Task: estimate the r2SCAN+U fit to orders result for RhFeF6 (space group R-3).
Answer: spin-wave bandwidth from exchange constants fitted to magnetic orderings 4 meV, Curie-Weiss temperature from energy mapping 29 K and magnon stiffness by total-energy mapping analysis 17 meV Å²